crystal; space group; method; result
Ag₃Zr₃S₈; R3̄m; DFT-r2SCAN; "reflectance (450 nm) 36 %; reflectance (550 nm) 32 %; reflectance (633 nm) 29 %; reflectance (650 nm) 29 %"
RhAuBi₆; R3̄; r2SCAN+rVV10; "states at the Fermi level per eV per atom of its element (Rh 4d) 0.39; states at the Fermi level per eV per atom of its element (Au 5d) 0.060; states at the Fermi level per eV per atom of its element (Bi 6s) 0.034; states at the Fermi level per eV per atom of its element (Bi 6p) 0.51"
FrPdIO₆; P312; DFT-r2SCAN; "field gradient Vzz (O) -14.7 ×10²¹ V/m²; field gradient's asymmetry (O) 0.68; quadrupole coupling size (O) 9.07 MHz; highest NQR line (O) 2.53 MHz"
AuBe5-type ZrNi5; F-43m; DFT-r2SCAN; "electrons per atom (filled shells, Zr 4d) 3.3; band centre from the Fermi level (filled shells, Zr 4d) -2.78 eV; electrons per atom (filled shells, Ni 3d) 8.8; band centre from the Fermi level (filled shells, Ni 3d) -2.05 eV"
TiTeSe₄; P2/m; r2SCAN+rVV10; bulk modulus 34 GPa
HgHfGeO₅; C2/c; DFT-HSE06; "calculated least direct gap 3.62 eV; calculated band gap with spin-orbit coupling 3.51 eV; calculated least direct gap with spin-orbit coupling 3.59 eV"
YZrGa₃; Cmcm; DFT-r2SCAN; "colour CIELAB (L*) 73; colour CIELAB (a*) 1; colour CIELAB (b*) 4; colour CIELAB (C*) 4"
CaNiP₂O₇; P1̄; r2SCAN+U; "shear modulus 48.4 GPa; Young's modulus 122 GPa; Poisson ratio 0.26; density 3.64 g/cm³; hydrostatic bulk modulus 80.5 GPa; universal anisotropy index 1.3"